Calculated properties

When HfZrCo6B (space group P4mm) is calculated with SevenNet-0 (machine-learned potential) (remark: doubtful: it relaxed to a cell whose proportions differ from the given one's by over 8%), the volume per atom is 12.2 Å^3/atom.
When AgCuAl2 (space group P3m1) is calculated with SevenNet-0 (machine-learned potential), the volume per atom is 15.4 Å^3/atom.
We ran DFT (PBEsol) on BaSr2Zr3O9 (space group P-3m1) and found that its volume per atom is 14.3 Å^3/atom.
When Sc2AlIn3N6 (space group C2/m) is calculated with PET-OMAD-S (machine-learned potential), the volume per atom is 11.4 Å^3/atom.